Calculated properties

Sc-Mg-Rh-Pd compound ScMgRhPd (F-43m) by r²SCAN → stiffness coefficient c11 138 GPa, stiffness coefficient c12 121 GPa, stiffness coefficient c44 57.7 GPa
Sr-In-Ga compound Sr₄In₃Ga (Pmm2) by r²SCAN → stiffness coefficient c44 28.4 GPa, stiffness coefficient c55 13.2 GPa, stiffness coefficient c66 32.4 GPa
Cu₃InTe₄ (copper indium telluride) (P-4m2) by r²SCAN+rVV10 → stiffness coefficient c11 87.0 GPa, stiffness coefficient c12 36.1 GPa, stiffness coefficient c13 52.0 GPa, stiffness coefficient c33 68.8 GPa, stiffness coefficient c44 19.7 GPa, stiffness coefficient c66 7.3 GPa
Zr₅TaN₆ (zirconium tantalum nitride) (C2/m) by r²SCAN → stiffness coefficient c46 53.9 GPa
C₆H₆CdN₁₀O₂S (P-1) by r²SCAN+rVV10 → stiffness coefficient c45 -1.4 GPa, stiffness coefficient c46 -4.4 GPa, stiffness coefficient c56 1.6 GPa
AlVO₃ (aluminum vanadium oxide) (P1) by r²SCAN+U → stiffness coefficient c44 103 GPa, stiffness coefficient c55 99.5 GPa, stiffness coefficient c66 68.0 GPa, stiffness coefficient c14 -4.6 GPa, stiffness coefficient c15 -1.7 GPa, stiffness coefficient c16 0.5 GPa
V-Mo-Ni compound V₂MoNi (P4/mmm) by r²SCAN → stiffness coefficient c11 313 GPa, stiffness coefficient c12 130 GPa, stiffness coefficient c13 167 GPa, stiffness coefficient c33 314 GPa, stiffness coefficient c44 95.0 GPa, stiffness coefficient c66 96.5 GPa
La-Pd-Cd compound LaPdCd (P-62m) by r²SCAN → stiffness coefficient c11 102 GPa, stiffness coefficient c12 59.0 GPa, stiffness coefficient c13 64.8 GPa, stiffness coefficient c33 102 GPa, stiffness coefficient c44 31.9 GPa
Fe₇(HPO₄)₄(PO₄)₂ (P-1) by r²SCAN+U → stiffness coefficient c45 2.9 GPa, stiffness coefficient c46 -1.1 GPa, stiffness coefficient c56 -5.8 GPa
Au2ZnAl6 (Immm) by r²SCAN → stiffness coefficient c44 67.5 GPa, stiffness coefficient c55 35.5 GPa, stiffness coefficient c66 66.5 GPa
Rh-Pt-Ga compound RhPtGa₃ (Immm) by r²SCAN → stiffness coefficient c44 39.2 GPa, stiffness coefficient c55 82.0 GPa, stiffness coefficient c66 40.1 GPa
KVO₂(SeO₄)·H₂O (P2₁/c) by r²SCAN → stiffness coefficient c44 16.9 GPa, stiffness coefficient c55 21.0 GPa, stiffness coefficient c66 16.0 GPa, stiffness coefficient c15 -6.9 GPa, stiffness coefficient c25 -6.2 GPa, stiffness coefficient c35 -4.8 GPa
IrSb₂ (iridium antimonide) (Pnnm) by r²SCAN → stiffness coefficient c11 191 GPa, stiffness coefficient c12 84.6 GPa, stiffness coefficient c13 130 GPa, stiffness coefficient c22 292 GPa, stiffness coefficient c23 59.4 GPa, stiffness coefficient c33 146 GPa
MgAl₄VO₈ (magnesium aluminum vanadium oxide) (R3m) by r²SCAN+U → stiffness coefficient c11 362 GPa, stiffness coefficient c12 124 GPa, stiffness coefficient c13 118 GPa, stiffness coefficient c33 371 GPa, stiffness coefficient c44 90.6 GPa, stiffness coefficient c14 30.5 GPa
Mn-Ta-Al compound Mn₂TaAl (P4/mmm) by r²SCAN → stiffness coefficient c11 260 GPa, stiffness coefficient c12 26.8 GPa, stiffness coefficient c13 117 GPa, stiffness coefficient c33 183 GPa, stiffness coefficient c44 121 GPa, stiffness coefficient c66 57.4 GPa
Ba₆Cu₁₁F₃₄ (barium copper fluoride) (P-1) by r²SCAN → stiffness coefficient c45 0.7 GPa, stiffness coefficient c46 -0.2 GPa, stiffness coefficient c56 2.5 GPa
ZrMoN₂ (zirconium molybdenum nitride) (Pnma) by r²SCAN → stiffness coefficient c44 177 GPa, stiffness coefficient c55 138 GPa, stiffness coefficient c66 173 GPa
gamma-LiV₂O₅ by r²SCAN+U → stiffness coefficient c44 18.5 GPa, stiffness coefficient c55 39.4 GPa, stiffness coefficient c66 52.3 GPa
Pt7Ga3 (C2/m) by r²SCAN → stiffness coefficient c44 65.7 GPa, stiffness coefficient c55 53.0 GPa, stiffness coefficient c66 69.2 GPa, stiffness coefficient c15 7.5 GPa, stiffness coefficient c25 9.1 GPa, stiffness coefficient c35 -7.4 GPa
Ca₃RuC₄ (calcium ruthenium carbide) (C2/m) by r²SCAN → stiffness coefficient c46 6.9 GPa
CrMn₂SnN (chromium manganese tin nitride) (P4/mmm) by r²SCAN → stiffness coefficient c11 187 GPa, stiffness coefficient c12 61.1 GPa, stiffness coefficient c13 49.0 GPa, stiffness coefficient c33 197 GPa, stiffness coefficient c44 54.4 GPa, stiffness coefficient c66 68.2 GPa
Ti-Nb-Mn compound TiNb₅Mn₆ (Immm) by r²SCAN → stiffness coefficient c11 359 GPa, stiffness coefficient c12 115 GPa, stiffness coefficient c13 205 GPa, stiffness coefficient c22 449 GPa, stiffness coefficient c23 115 GPa, stiffness coefficient c33 358 GPa
SrLaIr (P21/m) by r²SCAN → stiffness coefficient c46 5.5 GPa
Ho-Ir compound Ho₃Ir (Pnma) by r²SCAN → stiffness coefficient c11 109 GPa, stiffness coefficient c12 50.5 GPa, stiffness coefficient c13 57.8 GPa, stiffness coefficient c22 78.2 GPa, stiffness coefficient c23 55.9 GPa, stiffness coefficient c33 96.4 GPa